Calculated properties

[M06] magnesium boronitride (Mg3BN3) [P4/mmm], uniaxial [110] strain of +2.4%: theoretical E_gap = 2.36 eV